Simulation summary

r2SCAN-D4//ωB97X-D3(BJ) run on gas-phase oxidative addition Rh(C₂H₄)₂(acac) + CH₃OH → RhH(C₂H₄)₂(CH₃O)(acac), acac: acetylacetonate (remark: the same calculation in ωB97M-V missed its lab check on activation energies) finished: activation enthalpy ΔH‡ at 298 K for the singlet pathway from isolated reactants = 122.9 kJ/mol
ωB97M-V//ωB97X-D3(BJ) run on homogeneous gas-phase step Sb(N(CH₃)₂)3 + O ⟶ OH + Sb(CH₃NCH₂)(N(CH₃)₂)2 (remark: this method missed its lab check on activation energies; the saddle lies below the separated products) finished: TS enthalpy relative to isolated reactants (triplet surface, T = 298 K) = -115.4 kJ/mol
PW6B95-D3(BJ)//ωB97X-D3(BJ) run on gas-phase protolysis Ti(N(CH3)2)2Cl2 + HCOOH → Ti(N(CH3)2)2(HCOO)Cl + HCl (remark: the same calculation in ωB97M-V missed its lab check on activation energies; the saddle lies below the separated products; a lower saddle may exist) finished: activation enthalpy ΔH‡ at 298 K for the singlet pathway from isolated reactants = 2.9 kJ/mol
PW6B95-D3(BJ)//ωB97X-D3(BJ) run on gas-phase oxidative addition Mo(EtCp)2 + CH3CH2I → Mo(C2H5)(EtCp)2I (remark: the same calculation in ωB97M-V missed its lab check on activation energies; backside and radical paths weren't searched) finished: activation enthalpy ΔH‡ at 298 K for the singlet pathway from isolated reactants = 35.9 kJ/mol
PBE0-D3(BJ)//ωB97X-D3(BJ) run on the gas-phase oxidative addition Ir(hfac)(CO)2 + CH4 → IrH(hfac)(CH3)(CO)2, hfac: hexafluoroacetylacetonate (remark: the same calculation in ωB97M-V missed its lab check on activation energies) finished: activation enthalpy ΔH‡ at 298 K for the singlet pathway from isolated reactants = 145.6 kJ/mol
r2SCAN-D4//ωB97X-D3(BJ) run on gas-phase protolysis Pt(MeCp)(CH3)(OH)2 + H2O → Pt(MeCp)(OH)3 + CH4 (remark: the same calculation in ωB97M-V missed its lab check on activation energies) finished: activation enthalpy ΔH‡ at 298 K for the singlet pathway from isolated reactants = 167.3 kJ/mol
PBE0-D3(BJ)//ωB97X-D3(BJ) run on gas-phase activation of H₂S by Ir(acac)(CO)₂ to give the oxidative-addition product IrH(acac)(SH)(CO)₂, acac: acetylacetonate (remark: the same calculation in ωB97M-V missed its lab check on activation energies) finished: activation enthalpy ΔH‡ at 298 K for the singlet pathway from isolated reactants = 72.4 kJ/mol
CCSD(T)//ωB97X-D3(BJ) run on gas-phase oxidative addition of H₂S to Rh(CH₂CHCH₂)(CO)₂ to form RhH(CH₂CHCH₂)(SH)(CO)₂ (remark: the same calculation in ωB97M-V missed its lab check on activation energies; its basis overbinds saddles with such heavy atoms, so the barrier is probably too low) finished: activation enthalpy ΔH‡ at 298 K for the singlet pathway from isolated reactants = 54.6 kJ/mol
PW6B95-D3(BJ)//ωB97X-D3(BJ) run on gas-phase oxidative addition WCp2 + GeH4 → WH(GeH3)Cp2 (remark: the same calculation in ωB97M-V missed its lab check on activation energies; strong spin-orbit coupling is left out) finished: TS enthalpy relative to isolated reactants (triplet surface, T = 298 K) = 36.5 kJ/mol
PW6B95-D3(BJ)//ωB97X-D3(BJ) run on gas-phase ligand exchange Ti(N(CH3)2)3Cp + Al(CH3)3 → Ti(N(CH3)2)2(CH3)Cp + Al(N(CH3)2)(CH3)2 (remark: not checked against measurements; the saddle lies below the separated products) finished: activation enthalpy ΔH‡ at 298 K for the singlet pathway from isolated reactants = -18.8 kJ/mol
PBE0-D3(BJ)//ωB97X-D3(BJ) run on gas-phase protolysis Ir(acac)3 + CH3OH → Ir(CH3O)(acac)2 + Hacac, Hacac: acetylacetone (enol), acac: acetylacetonate (remark: the same calculation in ωB97M-V missed its lab check on activation energies; the saddle lies below the separated products) finished: activation enthalpy ΔH‡ at 298 K for the singlet pathway from isolated reactants = 89.2 kJ/mol
PW6B95-D3(BJ)//ωB97X-D3(BJ) run on the gas-phase oxidative addition Cu(acac) + CH3OH → CuH(CH3O)(acac), acac: acetylacetonate (remark: the same calculation in ωB97M-V missed its lab check on activation energies; the saddle lies below the product) finished: activation enthalpy ΔH‡ at 298 K for the singlet pathway from isolated reactants = 104.9 kJ/mol
CCSD(T)//ωB97X-D3(BJ) run on gas-phase reaction between Nb(CH₃)₃Cl₂ and atomic O yielding Nb(CH₂)(CH₃)₂Cl₂ and OH by abstraction (remark: the same calculation in ωB97M-V missed its lab check on activation energies; its basis overbinds saddles with such heavy atoms, so the barrier is probably too low) finished: TS enthalpy relative to isolated reactants (triplet surface, T = 298 K) = 24.5 kJ/mol
PW6B95-D3(BJ)//ωB97X-D3(BJ) run on gas-phase oxidative addition of PH₃ to RhCl(PF₃) to form RhH(PH₂)Cl(PF₃) (remark: the same calculation in ωB97M-V missed its lab check on activation energies) finished: TS enthalpy relative to isolated reactants (triplet surface, T = 298 K) = -21.0 kJ/mol
PW6B95-D3(BJ)//ωB97X-D3(BJ) run on gas-phase oxidative addition of CH₃OH to IrCl(CO)₃ to form IrH(CH₃O)Cl(CO)₃ (remark: the same calculation in ωB97M-V missed its lab check on activation energies) finished: activation enthalpy ΔH‡ at 298 K for the singlet pathway from isolated reactants = 175.0 kJ/mol
r2SCAN-D4//ωB97X-D3(BJ) run on the gas-phase oxidative addition RhCl(CO) + HF → RhHClF(CO) (remark: the same calculation in ωB97M-V missed its lab check on activation energies) finished: activation enthalpy ΔH‡ at 298 K for the singlet pathway from isolated reactants = 2.3 kJ/mol
PBE0-D3(BJ)//ωB97X-D3(BJ) run on reaction of NbBr₅ with Si₂Cl₆ to form Nb(SiCl₃)Br₄ and SiBrCl₃ in the gas phase (remark: not checked against measurements) finished: activation enthalpy ΔH‡ at 298 K for the singlet pathway from isolated reactants = 161.7 kJ/mol
PW6B95-D3(BJ)//ωB97X-D3(BJ) run on gas-phase oxidative addition Ru(cod)(CO)₂ + SiH₂Cl₂ → RuH(SiHCl₂)(cod)(CO)₂, cod: 1,5-cyclooctadiene (remark: the same calculation in ωB97M-V missed its lab check on activation energies) finished: activation enthalpy ΔH‡ at 298 K for the singlet pathway from isolated reactants = -24.5 kJ/mol
r2SCAN-D4//ωB97X-D3(BJ) run on gas-phase protolysis WH2Cp2 + (CH3)2NNH2 → WH(CH3N(CH3)NH)Cp2 + H2 (remark: the same calculation in ωB97M-V missed its lab check on activation energies) finished: activation enthalpy ΔH‡ at 298 K for the singlet pathway from isolated reactants = 251.3 kJ/mol
CCSD(T)//ωB97X-D3(BJ) run on homogeneous gas reaction SiH(CH₃)₃ + CF₃ → Si(CH₃)₃ + CHF₃ (abstraction route) (remark: the same calculation in ωB97M-V missed its lab check on activation energies) finished: activation enthalpy ΔH‡ at 298 K for the doublet pathway from isolated reactants = 20.4 kJ/mol
PBE0-D3(BJ)//ωB97X-D3(BJ) run on gas-phase ligand-exchange reaction Sn(CH₃)Cl₃ + Al(CH₃)₃ → Sn(CH₃)₂Cl₂ + Al(CH₃)₂Cl (remark: not checked against measurements) finished: activation enthalpy ΔH‡ at 298 K for the singlet pathway from isolated reactants = -7.1 kJ/mol
r2SCAN-D4//ωB97X-D3(BJ) run on insertion reaction SiH₂Cl₂ + GeH₂ → GeH₃SiHCl₂ in the gas phase (remark: the same calculation in ωB97M-V missed its lab check on activation energies; a lower saddle may exist) finished: activation enthalpy ΔH‡ at 298 K for the singlet pathway from isolated reactants = -43.1 kJ/mol
PBE0-D3(BJ)//ωB97X-D3(BJ) run on homogeneous gas-phase step Sb(N(CH₃)₂)3 + H ⟶ H₂ + Sb(CH₃NCH₂)(N(CH₃)₂)2 (remark: the same calculation in ωB97M-V missed its lab check on activation energies) finished: activation enthalpy ΔH‡ at 298 K for the doublet pathway from isolated reactants = -5.8 kJ/mol
ωB97M-V//ωB97X-D3(BJ) run on gas-phase conversion of RhClI₂ to RhI₃ via protonolysis by HI with release of HCl (remark: this method missed its lab check on activation energies; a ground state's spin is unsure) finished: activation enthalpy ΔH‡ at 298 K for the singlet pathway from isolated reactants = -32.0 kJ/mol
PW6B95-D3(BJ)//ωB97X-D3(BJ) run on gas-phase protolysis Ru(C2H5)Cp(CO)2 + CH₃SH → Ru(C₂H₅)(CH₃S)(CO)₂ + CpH (remark: the same calculation in ωB97M-V missed its lab check on activation energies; the saddle lies below the separated products; part of the path wasn't followed, so the barrier may be higher) finished: activation enthalpy ΔH‡ at 298 K for the singlet pathway from isolated reactants = 112.9 kJ/mol
ωB97M-V//ωB97X-D3(BJ) run on the gas-phase addition OsO4 + CH3OH → OsO3(CH3O)(OH) (remark: not checked against measurements) finished: activation enthalpy ΔH‡ at 298 K for the singlet pathway from isolated reactants = 99.3 kJ/mol
PBE0-D3(BJ)//ωB97X-D3(BJ) run on reaction of WBr₅ with SiH₂Cl₂ to form W(SiHCl₂)Br₄ and HBr in the gas phase (remark: not checked against measurements; strong spin-orbit coupling is left out) finished: activation enthalpy ΔH‡ at 298 K for the doublet pathway from isolated reactants = 90.7 kJ/mol
r2SCAN-D4//ωB97X-D3(BJ) run on gas-phase silylation Ti(CH3)2Cp2 + SiH4 → Ti(SiH3)(CH3)Cp2 + CH4 (remark: not checked against measurements) finished: activation enthalpy ΔH‡ at 298 K for the singlet pathway from isolated reactants = 101.2 kJ/mol
ωB97M-V//ωB97X-D3(BJ) run on gas-phase reaction Rh(hfac)(CO)₂ + Al(CH₃)₂Cl → RhCl(CO)₂ + Al(hfac)(CH₃)₂, hfac: hexafluoroacetylacetonate (remark: not checked against measurements; the saddle lies below the separated products) finished: activation enthalpy ΔH‡ at 298 K for the singlet pathway from isolated reactants = -52.2 kJ/mol
PW6B95-D3(BJ)//ωB97X-D3(BJ) run on gas-phase ligand-exchange reaction MoOCl₃ + SiH₂Cl₂ → MoH(O)Cl₂ + SiHCl₃ (remark: not checked against measurements) finished: activation enthalpy ΔH‡ at 298 K for the doublet pathway from isolated reactants = 41.1 kJ/mol
PW6B95-D3(BJ)//ωB97X-D3(BJ) run on gas-phase oxidative addition of SiH₂Cl₂ to IrCl(CO)₃ to form Ir(SiH₂Cl)Cl₂(CO)₃ (remark: the same calculation in ωB97M-V missed its lab check on activation energies) finished: activation enthalpy ΔH‡ at 298 K for the singlet pathway from isolated reactants = 101.9 kJ/mol
r2SCAN-D4//ωB97X-D3(BJ) run on gas-phase protolysis PtH2(MeCp)(CH3) + H2 → PtH3(MeCp) + CH4 (remark: the same calculation in ωB97M-V missed its lab check on activation energies; part of the path wasn't followed, so the barrier may be higher) finished: activation enthalpy ΔH‡ at 298 K for the singlet pathway from isolated reactants = 162.1 kJ/mol